Computed values

tetragonal ordered RuGe0.125Si0.875 [#123] was studied in PBEsol+DMFT, where its largest long-lived d-shell local moment in the paramagnetic state equals 0.045 μ_B and its largest instantaneous d-shell magnetic moment equals 1.408 μ_B.